ZnCN2 (R-3m, rhombohedral), neutral fluorine interstitial (F_i), supercell of 32 atoms
functional: r²SCAN
remark: doubtful
net spin moment of the cell: 1 μB
largest spin moment on one atom: 0.255 μB

SrAgZnSi2 (I-4m2, tetragonal), (1 0 0) face, 8.5 Å thin film
functional: HSE
density of states within about 0.2 eV of the Fermi level: 0.290 states/eV per atom

V4N2PAs (P-6m2, hexagonal), (11-20) face, 4.5 Å thin film
functional: r²SCAN+SOC
work function: 4.47 eV

ZnNbF6 (P312), (11-20) surface, 10.0 Å film
functional: GGA-PBEsol
work function: 4.94 eV

CaPdMnGe2 (I-4m2, tetragonal)
functional: MS0
remark: doubtful: it includes the strain energy of another functional's geometry
energy of formation: -0.62 eV/atom

Ti2WSi2 (P4/mbm, tetragonal), (1 0 1) face, 10.6 Å thin film
functional: r²SCAN
surface energy: 2.63 J/m2

HgBi2 (P-3m1, trigonal), (10-10) face, 7.8 Å thin film
functional: PET-MAD-S 1.6 (machine-learned potential)
surface energy: 0.44 J/m2

HfSnS2Te2 (Cm, monoclinic), arsenic incorporated on the tellurium sublattice (As_Te) (site 3 of 3), substituted fraction x = 1/12
functional: r²SCAN
remark: doubtful: the average over energy may be far from the value at the Fermi level itself, and can even change the other way
density of states within about 0.4 eV of the Fermi level: 0.264 states/eV per atom

Pt4Ag (C2/m), (001) surface, 12.0 Å film
functional: r²SCAN
surface energy: 2.07 J/m2

Cu4Zn4Al (I4/mmm, tetragonal), gold incorporated on the zinc sublattice (Au_Zn), substituted fraction x = 1/12
functional: r²SCAN
density of states within about 0.4 eV of the Fermi level: 0.237 states/eV per atom

InSbSe2 (R-3m, rhombohedral), (10-10) face, 9.6 Å thin film
functional: LDA
ionization energy: 4.55 eV

Ca2CrNbO6 (P2_1/c, monoclinic), (0 1 0) face, 11.0 Å thin film
functional: HSE
remark: not the ground state
surface energy: 1.40 J/m2

ordered Hf0.75Ti0.25Te2 (R-3m, rhombohedral)
functional: rVV10
bulk modulus: 28 GPa

Y3Fe4Ga4 (I-43m, cubic), (0 0 1) face, 10.9 Å thin film
functional: r²SCAN
remark: doubtful
work function: 4.66 eV

Ag2In2SO3 (Pm, monoclinic), neutral vacancy on the silver sublattice (V_Ag) (next to 2 O), vs. pure elements, 32 atoms/cell
functional: r²SCAN
remark: doubtful: it includes the strain energy of another functional's geometry
defect formation energy: 0.70 eV

MgYSc (P4/nmm, tetragonal), (1 0 0) face, 5.0 Å thin film
functional: optB88-vdW
remark: doubtful: it includes the strain energy of another functional's geometry
surface energy: 1.23 J/m2